## Cs2MnF4 [I4/mmm]
HSE06 results
lattice parameter a: 4.367 Å
length of lattice vector c: 14.80 Å
ρ_calc: 4.669 g cm⁻³
avg. NN distance rNN: 2.401 Å
experimental value: a = 4.31, c = 14.63 Å (tetragonal, high-temperature form, X-ray powder diffraction)